Computed values

According to LDA, HfPdNiGa in F-43m has an average volume per atom of 14.4 Å^3/atom.

At the TPSS level, tetragonal SnGe3 in P-4m2 ((001) plane strained biaxially by +0.5%) shows an average volume per atom of 26.8 Å^3/atom.

At the PBEsol level, rhombohedral In2GaAlP4 in R3m shows an average volume per atom of 22.8 Å^3/atom.

At the HSE03 level, tetragonal Rh4NiPtAl6 in I4/mmm shows an average volume per atom of 13.1 Å^3/atom.

According to PET-OMat-S (machine-learned potential), cubic RuCu2Ag in F-43m has an average volume per atom of 14.1 Å^3/atom.

At the MACE-MPA-0 (machine-learned potential) level, tetragonal Li2BeSnS4 in I-4 shows an average volume per atom of 19.9 Å^3/atom.

According to CHGNet 0.3.0 (machine-learned potential), Sr6AsN in C2/m has an average volume per atom of 40.7 Å^3/atom.

According to PBEsol, Al2B3N5 in R3m (-1.5% biaxial strain in the (0001) plane) has an average volume per atom of 7.5 Å^3/atom.